DFT results

At the PBE level, monoclinic YNa₃Br₆ (C2/m) shows a formation energy from the elements of -1.71 eV/atom.

At the r²SCAN level, monoclinic Be₂OsCoV₄ (Pm) shows a formation energy from the elements of -0.20 eV/atom.

At the r2SCAN+rVV10 level, Li5CdSnSb (R3m) shows a formation energy from the elements of -0.52 eV/atom.

According to r²SCAN, monoclinic Ga₂Zn₁₁Ni (C2/m) has a formation energy from the elements of -0.02 eV/atom.

At the r²SCAN level, monoclinic CoNa₂O₃ (Cc) shows a formation energy from the elements of -1.41 eV/atom.

According to r2SCAN+U, rhombohedral TcNiO₃ (R3c) has a formation energy from the elements of -1.52 eV/atom.

Experimentally, Sn (grey, Fd-3m) has a formation enthalpy of -2.09 kJ/mol (298 K, relative to white Sn). At the r²SCAN level, Sn (P43212) shows a formation energy from the elements of 0.09 eV/atom.

At the r²SCAN level, MgMnGe (P4/nmm) shows a formation energy from the elements of -0.30 eV/atom.

According to r²SCAN, Gd2CoGa3 (P6/mmm) has a formation energy from the elements of -0.56 eV/atom.

At the r²SCAN level, orthorhombic Co₄MnY (Cmmm) shows a formation energy from the elements of -0.12 eV/atom.

According to r²SCAN, cubic perovskite VRbF₃ has a formation energy from the elements of -3.10 eV/atom.

According to r²SCAN, tetragonal AlRuMn (P4mm) has a formation energy from the elements of -0.47 eV/atom.

At the PBE level, tetragonal Ta₂SrO₆ (P4/mmm) shows a formation energy from the elements of -3.00 eV/atom.

According to PBE, GdAl2Ge2 (P-3m1) has a formation energy from the elements of -0.43 eV/atom.

According to r²SCAN, monoclinic TlAgN₂O₄ (C2/m) has a formation energy from the elements of -0.29 eV/atom.

According to r²SCAN, orthorhombic AlNiYB (Cmcm) has a formation energy from the elements of -0.53 eV/atom.